HSE06 ΔSCF gives an Al atom (bonded to 3 O at 1.76 to 1.86 Å and 1 Al at 2.77 Å; 1.5 Å from the defect's centre; 2.0 Å into the amorphous Al2O3 from the interface) at an O vacancy (charge 0; 2.1 Å into the amorphous Al2O3 from the interface) in a stack of Al2O3 on In3GaZn2O8 (both amorphous) (remark: atoms' shifts narrowly missed their lab check; one small model of the interface; the frozen core made Al's shifts 12% off in test molecules) an Al 2p core-level shift with respect to the mean binding energy in the interior of a-Al2O3 without the defect of -1.00 eV.